DFT results

Q: What does harmonic transition-state theory on optB88-vdW//rev-vdW-DF2 give for the conversion of adsorbed CCHCHCHCCHC and adsorbed oxygen into adsorbed CCHCCHCHCC and adsorbed OH on Ru(10-11) (remark: the same calculation in rev-vdW-DF2 missed its lab check on barriers)?
A: The log10 of the forward rate constant in s⁻¹ (200 °C, per site at unit coverages) is -4.4, the log10 of the forward rate constant in s⁻¹ (300 °C, per site at unit coverages) is -1.4, the log10 of the forward rate constant in s⁻¹ (400 °C, per site at unit coverages) is 0.8 and the log10 of the backward rate constant in s⁻¹ (300 °C, per site at unit coverages) is 3.9.

Task: estimate the harmonic transition-state theory on optB88-vdW//rev-vdW-DF2 result for the transfer of one Cl atom from SiCl2N(C(CH3)(NCH(CH3)2))(CH(CH3)2)* to the Si-terminated NiSi2(111) surface, leaving SiClN(C(CH3)(NCH(CH3)2))(CH(CH3)2)* (remark: the same calculation in rev-vdW-DF2 missed its lab check on barriers).
Answer: log10 of the forward rate constant in s⁻¹ (200 °C) 8.0, log10 of the forward rate constant in s⁻¹ (300 °C) 8.7, log10 of the forward rate constant in s⁻¹ (400 °C) 9.2 and log10 of the backward rate constant in s⁻¹ (300 °C, per site at unit coverages) 6.2

Q: What does harmonic transition-state theory on r²SCAN+rVV10//rev-vdW-DF2 give for the elementary step CH3CH2CH3* → CH3CH2CH2* + H* at the N/Ti-terminated (100) surface of TiN (remark: the same calculation in rev-vdW-DF2 missed its lab check on barriers)?
A: The log10 of the forward rate constant in s⁻¹ (200 °C) is -2.6, the log10 of the forward rate constant in s⁻¹ (300 °C) is -0.1, the log10 of the forward rate constant in s⁻¹ (400 °C) is 1.7, the log10 of the backward rate constant in s⁻¹ (300 °C, per site at unit coverages) is 6.9 and the log10 of the reaction probability per collision from the gas (300 °C) is -12.0.

Task: estimate the harmonic transition-state theory on RPBE//rev-vdW-DF2 result for cyclo[CCCHCHCH]* → CCHCHCHC* on the Al-terminated (110) slab of Al3Ti.
Answer: log10 of the forward rate constant in s⁻¹ (200 °C) 6.8, log10 of the forward rate constant in s⁻¹ (300 °C) 8.0, log10 of the forward rate constant in s⁻¹ (400 °C) 8.9 and log10 of the backward rate constant in s⁻¹ (300 °C) 13.1

Task: estimate the harmonic transition-state theory on r²SCAN+rVV10//rev-vdW-DF2 result for the reaction Mo(CH3C(CH2)(CH3)N)((CH3)3CN)(N(CH3)2)2* → Mo((CH3)3CN)(N(CH3)2)2* + CH3C(CH2)(CH3)N* on Mo(111) (remark: the same calculation in rev-vdW-DF2 missed its lab check on barriers; further bonds break past the saddle).
Answer: log10 of the forward rate constant in s⁻¹ (200 °C) 10.2, log10 of the forward rate constant in s⁻¹ (300 °C) 10.7, log10 of the forward rate constant in s⁻¹ (400 °C) 11.1 and log10 of the backward rate constant in s⁻¹ (300 °C, per site at unit coverages) -4.6

Q: What does harmonic transition-state theory on RPBE//rev-vdW-DF2 give for the step in which adsorbed NH3 and adsorbed O react to give adsorbed NH2 and adsorbed OH on Co/Si-terminated CoSi2(110) (remark: the saddle has no imaginary mode on a rigid slab)?
A: The log10 of the forward rate constant in s⁻¹ (200 °C, per site at unit coverages) is 2.8, the log10 of the forward rate constant in s⁻¹ (300 °C, per site at unit coverages) is 4.4, the log10 of the forward rate constant in s⁻¹ (400 °C, per site at unit coverages) is 5.6 and the log10 of the backward rate constant in s⁻¹ (300 °C, per site at unit coverages) is 8.5.

Q: What does harmonic transition-state theory on optB88-vdW//rev-vdW-DF2 give for the elementary step CH3N(CH3)CH2CHN(CH)CH3* → CH3N(CH3)CH2CHN(C)CH3* + H* at the Al/Co-terminated (110) surface of CoAl (remark: the same calculation in rev-vdW-DF2 missed its lab check on barriers)?
A: The log10 of the forward rate constant in s⁻¹ (200 °C) is 8.9, the log10 of the forward rate constant in s⁻¹ (300 °C) is 9.7, the log10 of the forward rate constant in s⁻¹ (400 °C) is 10.3 and the log10 of the backward rate constant in s⁻¹ (300 °C, per site at unit coverages) is 4.6.

Q: What does harmonic transition-state theory on optB88-vdW//rev-vdW-DF2 give for the fragmentation of surface-bound Mo(NH2)(HF) into surface-bound Mo(NH2) and HF on the (001) face of beta-Mo2N terminated by molybdenum and nitrogen (remark: the same calculation in rev-vdW-DF2 missed its lab check on barriers; only an estimate, as no saddle converged)?
A: The log10 of the forward rate constant in s⁻¹ (200 °C) is 9.8, the log10 of the forward rate constant in s⁻¹ (300 °C) is 10.4, the log10 of the forward rate constant in s⁻¹ (400 °C) is 10.8 and the log10 of the backward rate constant in s⁻¹ (300 °C, per site at unit coverages) is 11.6.

Q: What does harmonic transition-state theory on r²SCAN+rVV10//rev-vdW-DF2 give for the reaction AlBr2* → AlBr* + Br* on Al-terminated γ-TiAl(110) (remark: the same calculation in rev-vdW-DF2 missed its lab check on barriers; the slab's lower magnetic state isn't used)?
A: The log10 of the forward rate constant in s⁻¹ (200 °C) is 9.0, the log10 of the forward rate constant in s⁻¹ (300 °C) is 9.6, the log10 of the forward rate constant in s⁻¹ (400 °C) is 10.0 and the log10 of the backward rate constant in s⁻¹ (300 °C, per site at unit coverages) is 11.5.

Q: What does harmonic transition-state theory on rev-vdW-DF2 give for dissociation of adsorbed CH3CCH into CH3CC* and H* on Si-terminated t-MoSi2(112) (tetragonal) (remark: this method missed its lab check on barriers)?
A: The log10 of the forward rate constant in s⁻¹ (200 °C) is 4.6, the log10 of the forward rate constant in s⁻¹ (300 °C) is 6.1, the log10 of the forward rate constant in s⁻¹ (400 °C) is 7.2 and the log10 of the reaction probability per collision from the gas (300 °C) is 0.0.

Q: What does harmonic transition-state theory on rev-vdW-DF2 give for the reaction ZnCl2* → ZnCl* + Cl* on Rh(111) (remark: this method missed its lab check on barriers)?
A: The log10 of the forward rate constant in s⁻¹ (200 °C) is 11.1, the log10 of the forward rate constant in s⁻¹ (300 °C) is 11.3, the log10 of the forward rate constant in s⁻¹ (400 °C) is 11.5, the log10 of the backward rate constant in s⁻¹ (300 °C, per site at unit coverages) is 8.2 and the log10 of the reaction probability per collision from the gas (300 °C) is 0.0.

Q: What does harmonic transition-state theory on rev-vdW-DF2 give for the reaction Ni(iPr-amd)* → Ni(CH3CH(CH3)NC(CH2)NCH(CH3)CH3)* + H* on Ni/Si-terminated NiSi(111) (iPr-amd: N,N'-diisopropylacetamidinate) (remark: this method missed its lab check on barriers)?
A: The log10 of the forward rate constant in s⁻¹ (200 °C) is -2.4, the log10 of the forward rate constant in s⁻¹ (300 °C) is 0.1, the log10 of the forward rate constant in s⁻¹ (400 °C) is 1.9 and the log10 of the backward rate constant in s⁻¹ (300 °C, per site at unit coverages) is 0.6.

Task: estimate the harmonic transition-state theory on optB88-vdW//rev-vdW-DF2 result for CH3CH2OH(ads) → CH3CH2O(ads) + H(ads) on the Ir(111) surface (remark: the same calculation in rev-vdW-DF2 missed its lab check on barriers).
Answer: log10 of the forward rate constant in s⁻¹ (200 °C) 6.5, log10 of the forward rate constant in s⁻¹ (300 °C) 7.6, log10 of the forward rate constant in s⁻¹ (400 °C) 8.3, log10 of the backward rate constant in s⁻¹ (300 °C, per site at unit coverages) 7.9 and log10 of the reaction probability per collision from the gas (300 °C) -2.2

Task: estimate the harmonic transition-state theory on r²SCAN+rVV10//rev-vdW-DF2 result for the reaction TaNF2* + H* → TaNF* + HF* on N-terminated ε-TaN(10-11) (remark: the same calculation in rev-vdW-DF2 missed its lab check on barriers; the saddle is only one stage's, and another may be higher; freeing the products takes more than this barrier; DFT didn't follow the whole path; a reactant or product has no intact minimum).
Answer: log10 of the forward rate constant in s⁻¹ (200 °C, per site at unit coverages) -21.6, log10 of the forward rate constant in s⁻¹ (300 °C, per site at unit coverages) -15.2 and log10 of the forward rate constant in s⁻¹ (400 °C, per site at unit coverages) -10.7

Q: What does harmonic transition-state theory on RPBE//rev-vdW-DF2 give for Ir(C2H4)(a) → Ir(a) + C2H4(a) on the Si-terminated IrSi(011) slab (bulk axes b < a < c)?
A: The log10 of the forward rate constant in s⁻¹ (200 °C) is -0.9, the log10 of the forward rate constant in s⁻¹ (300 °C) is 1.5, the log10 of the forward rate constant in s⁻¹ (400 °C) is 3.3 and the log10 of the backward rate constant in s⁻¹ (300 °C, per site at unit coverages) is 9.2.

Task: estimate the harmonic transition-state theory on RPBE//rev-vdW-DF2 result for the elementary step *BN → *B + *N on the Al/Sc-terminated (111) surface of Al3Sc (remark: the surface itself rearranges).
Answer: log10 of the forward rate constant in s⁻¹ (200 °C) 0.8, log10 of the forward rate constant in s⁻¹ (300 °C) 2.9 and log10 of the forward rate constant in s⁻¹ (400 °C) 4.4

Q: What does harmonic transition-state theory on RPBE//rev-vdW-DF2 give for CH2CNHC(ads) → CH2CNC(ads) + H(ads) on the Co(0001) surface?
A: The log10 of the forward rate constant in s⁻¹ (200 °C) is 2.3, the log10 of the forward rate constant in s⁻¹ (300 °C) is 4.2, the log10 of the forward rate constant in s⁻¹ (400 °C) is 5.6 and the log10 of the backward rate constant in s⁻¹ (300 °C, per site at unit coverages) is 3.0.

Q: What does harmonic transition-state theory on optB88-vdW//rev-vdW-DF2 give for the CH2C(C)CCH* → CH2CC* + CHC* step on ruthenium/silicon-terminated CsCl-type RuSi(110) (remark: the same calculation in rev-vdW-DF2 missed its lab check on barriers)?
A: The log10 of the forward rate constant in s⁻¹ (200 °C) is 0.7, the log10 of the forward rate constant in s⁻¹ (300 °C) is 3.1, the log10 of the forward rate constant in s⁻¹ (400 °C) is 4.8 and the log10 of the backward rate constant in s⁻¹ (300 °C, per site at unit coverages) is 2.8.

Task: estimate the harmonic transition-state theory on r²SCAN+rVV10//rev-vdW-DF2 result for CH2C(CH2)NC* → CH2CCH2* + CN* on Ni-terminated δ-Ni2Si(100) (b < a < c) (remark: the same calculation in rev-vdW-DF2 missed its lab check on barriers).
Answer: log10 of the forward rate constant in s⁻¹ (200 °C) -1.0, log10 of the forward rate constant in s⁻¹ (300 °C) 1.6, log10 of the forward rate constant in s⁻¹ (400 °C) 3.5 and log10 of the backward rate constant in s⁻¹ (300 °C, per site at unit coverages) 0.3

Q: What does harmonic transition-state theory on r²SCAN+rVV10//rev-vdW-DF2 give for the reaction HCl* + O* → OH* + Cl* on Al/Rh-terminated RhAl(110) (remark: the same calculation in rev-vdW-DF2 missed its lab check on barriers; no saddle, as the path falls straight to the products)?
A: The log10 of the forward rate constant in s⁻¹ (200 °C, per site at unit coverages) is 12.9, the log10 of the forward rate constant in s⁻¹ (300 °C, per site at unit coverages) is 12.6, the log10 of the forward rate constant in s⁻¹ (400 °C, per site at unit coverages) is 12.5 and the log10 of the backward rate constant in s⁻¹ (300 °C, per site at unit coverages) is 3.2.

Task: estimate the harmonic transition-state theory on rev-vdW-DF2 result for splitting of chemisorbed SiH2Cl into adsorbed SiHCl and a hydrogen adatom on Si-terminated Mo5Si3(110) (remark: this method missed its lab check on barriers).
Answer: log10 of the forward rate constant in s⁻¹ (200 °C) 5.6, log10 of the forward rate constant in s⁻¹ (300 °C) 7.0, log10 of the forward rate constant in s⁻¹ (400 °C) 7.9 and log10 of the backward rate constant in s⁻¹ (300 °C, per site at unit coverages) 5.9

Task: estimate the harmonic transition-state theory on rev-vdW-DF2 result for SiHF3* dissociation into SiHF2* and F* on the Si-terminated C49-TiSi2(021) surface (a < c < b) (remark: this method missed its lab check on barriers).
Answer: log10 of the forward rate constant in s⁻¹ (200 °C) 5.8, log10 of the forward rate constant in s⁻¹ (300 °C) 6.7, log10 of the forward rate constant in s⁻¹ (400 °C) 7.4, log10 of the backward rate constant in s⁻¹ (300 °C, per site at unit coverages) 4.6 and log10 of the reaction probability per collision from the gas (300 °C) -6.8

Task: estimate the harmonic transition-state theory on rev-vdW-DF2 result for the reaction CH3N(C)CH2CCH2* → CH3N(C)CH2CCH* + H* on Ni(111) (remark: this method missed its lab check on barriers).
Answer: log10 of the forward rate constant in s⁻¹ (200 °C) 11.4, log10 of the forward rate constant in s⁻¹ (300 °C) 11.6, log10 of the forward rate constant in s⁻¹ (400 °C) 11.8 and log10 of the backward rate constant in s⁻¹ (300 °C, per site at unit coverages) 4.4

Task: estimate the harmonic transition-state theory on r²SCAN+rVV10//rev-vdW-DF2 result for the elementary step Ir(C2H5)(CO)3* → Ir(CO)3* + C2H5* on IrAl(110) with mixed Al/Ir termination (remark: the same calculation in rev-vdW-DF2 missed its lab check on barriers).
Answer: log10 of the forward rate constant in s⁻¹ (200 °C) 0.7, log10 of the forward rate constant in s⁻¹ (300 °C) 2.7, log10 of the forward rate constant in s⁻¹ (400 °C) 4.1 and log10 of the backward rate constant in s⁻¹ (300 °C, per site at unit coverages) 1.4